First-principles data

At the DFT (r2SCAN) level, hexagonal BaZnGe in P-6m2, #187 shows a ρ of 5.54 g cm⁻³, an energy above the convex hull of competing phases of 5 meV per atom, an E_coh per atom of 3.05 eV atom⁻¹ and a DOS(E_F) of 0.24 per eV per atom.